{"formula": "bare Cu(111)", "case": "ordered monolayer of the alkyne C8H6 (R-C≡CH → RCC* + ½ H2, R = phenyl), 4.55 molecules per nm², 2 per cell", "xc": "optB88-vdW on rev-vdW-DF2 geometries", "remark": "not checked against measurements; noisy by about 0.05 eV", "substrate work function before coating [eV]": 5.09}